DFT results

We ran r2SCANh on K8CaSc6GeS16 (#10) and found that its crystal density is 2.70 g/cm^3 and its decomposition energy ΔEd (compound minus competing phases) is 62 meV atom⁻¹.
We ran r2SCAN+U on Sr3Fe4O9 (#204) and found that its maximum local magnetic moment is 3.99 μ_B, its spontaneous magnetization is 0.11 T and its energetic preference for ferromagnetism over the lowest-lying alternative ordering is -266 meV per magnetic atom.
We ran r2SCAN+rVV10 on Mg2Sc2O5 (Cmcm) and found that its net spin moment is 0.0 μB/atom.
We ran r2SCAN+rVV10 on Au2(O2)F6 (C2/m) and found that its crystal density is 6.15 g/cm^3, its decomposition energy ΔEd (compound minus competing phases) is 53 meV atom⁻¹ and its cohesive energy is 2.75 eV atom⁻¹.
We ran r2SCAN+rVV10 on In2Hf2(Se2)(P2Se6)Se4 (#2) and found that its crystal density is 5.70 g/cm^3, its decomposition energy ΔEd (compound minus competing phases) is 50 meV atom⁻¹ and its cohesive energy is 3.94 eV atom⁻¹.
When Fe3RuAl4 (#139) (double counting: fixed, bands: r2scan, kelvin: 600) is calculated with r2SCAN+DMFT at 600 K with a fixed double counting, paramagnetic, the DMFT spectral gap in the paramagnetic state is 0.0 eV, the maximum persistent local magnetic moment along one axis in the paramagnetic state (DMFT) is 0.91 μ_B and the largest unscreened (instantaneous) local moment along one axis within DMFT is 1.83 μ_B.
We ran r2SCAN on Sc3Fe3GaGe2 (#189) and found that its enthalpy of formation is -0.5 eV atom⁻¹.
We ran r2SCAN on Ti3Fe3GaSi2 (#189) and found that its bulk elastic modulus is 146 GPa.
When Au2SbO3 (#12) is calculated with r2SCAN+rVV10 (remark: the magnetic order is undecided), the net spin moment is 0.0 μB/atom.
When Be3ScN3 (#194) is calculated with diffusion Monte Carlo on cohesion (with LDA's fixed nodes, against r2SCAN), the DMC correction to the cohesive energy is -0.19 eV atom⁻¹.
We ran r2SCAN on MnAl2Si (P42/mnm) and found that its crystal density is 3.76 g/cm^3, its decomposition energy ΔEd (compound minus competing phases) is 88 meV atom⁻¹ and its cohesive energy is 3.93 eV atom⁻¹.
We ran r2SCAN+rVV10 on Ag2RhSiSe5 (C2/m) and found that its cell volume per atom is 24 Å³ per atom.
We ran r2SCAN+U on NiMn2O6 (#58) and found that its maximum local magnetic moment is 2.50 μ_B, its spontaneous magnetization is 0.00 T and its energetic preference for ferromagnetism over the lowest-lying alternative ordering is -1.6 meV per magnetic atom.
We ran r2SCAN on NaLaMgWO6 (F-43m) and found that its crystal density is 6.46 g/cm^3 and its cohesive energy is 6.01 eV atom⁻¹.
When HfInPo (#164) is calculated with r2SCAN+rVV10, the enthalpy of formation is -0.2 eV atom⁻¹.
When rutile CrO2 is calculated with r2SCAN+U, the G is 118 GPa and the modulus of elasticity is 306 GPa.